r²SCAN+rVV10 predicts that a polar o-phase (Pca21) Hf0.5Zr0.5O2 (010) film with 6 layers of metal ions and vacuum on both sides (polar axis: c, ordering: alternate Hf/Zr planes, surface substitution: O → 2 F, count on each face: 1 per 27 Å² cell) (remark: not checked against measurements) has an avg. bond length (cation layer no. 1 from the surface, top/bottom avg.) of 2.082 Å, an avg. bond length (cation layer no. 2 from the surface, top/bottom avg.) of 2.138 Å and an avg. bond length (cation layer no. 3 from the surface, top/bottom avg.) of 2.143 Å.
r²SCAN+rVV10 predicts that a polar o-phase (Pca21) HfO2 (011) film with 8 layers of metal ions and vacuum on both sides (polar axis [001], (1×2) surface cell of 74 Å² with 3 × (F⁻ adsorbed on the P+ surface, F substituted for O on the P− surface)) (remark: not checked against measurements; it may have no barrier to the lower form; only metastable) has an average bond length d_avg in cation layer 1 counted from the face on the positive side of the polarization of 2.071 Å, an average bond length d_avg in cation layer 2 counted from the face on the positive side of the polarization of 2.138 Å, an average bond length d_avg in cation layer 3 counted from the face on the positive side of the polarization of 2.136 Å, an average bond length d_avg in cation layer 4 counted from the face on the positive side of the polarization of 2.140 Å, an average bond length d_avg in cation layer 5 counted from the face on the positive side of the polarization of 2.136 Å and an average bond length d_avg in cation layer 6 counted from the face on the positive side of the polarization of 2.130 Å.
r²SCAN+rVV10 predicts that a free-standing (111) film of 5 cation layers cut from polar orthorhombic (Pca21) ZrO2 (polar axis c, with 1 H2O taken up on each face and 1 × (H⁺ taken off on the positive face and H⁺ added on the negative face) per 46 Å² cell) (remark: not checked against measurements) has an average bond length d_avg in cation layer 1 counted from the face on the positive side of the polarization of 2.149 Å, an average bond length d_avg in cation layer 2 counted from the face on the positive side of the polarization of 2.147 Å, an average bond length d_avg in cation layer 3 counted from the face on the positive side of the polarization of 2.148 Å, an average bond length d_avg in cation layer 4 counted from the face on the positive side of the polarization of 2.146 Å and an average bond length d_avg in cation layer 5 counted from the face on the positive side of the polarization of 2.137 Å.